Calculated properties

Task: estimate the r2SCAN result for La2Pd2Cu3 in C2/m.
Answer: elastic constant (C46) 4.6 GPa